We ran PBE+D3(BJ) on trigonal S (space group No. 154) and found that its computed largest spacing between adjacent energy levels near the Fermi level is 2.424 eV and its computed energy gap between occupied and unoccupied states is 2.424 eV. In the lab, S (Fddd) shows a band gap of 2.5 eV.